{"compound": "Cu", "space_group": "Fm-3m", "system": "solute W on the (100) surface, unreconstructed, with the step along [011], on the vicinal (9 -1 1) surface with terraces 11.4 Å wide, one W per 7.6 Å of step, with W in place of a top-layer Cu atom in the terrace's middle", "method": "DFT-PBEsol", "z − z(unrelaxed terrace) [angstrom]": -0.01, "d_min(W-Cu) [angstrom]": 2.53}